Calculated properties

When a neutral Hf vacancy in HfZrO4 (space group Pc) (24-atom cell) is calculated with HSE06 (remark: doubtful), the computed widest gap near the Fermi level is 2.834 eV, the computed gap between filled and empty levels is 1.422 eV, the net spin moment of the cell is 2 μB and the largest spin moment on one atom is 0.744 μB.
When a nanosheet of ZrSSe (space group P3m1, trigonal) (3 layers thick) is calculated with LDA (remark: doubtful), the ionization potential is 5.8 eV.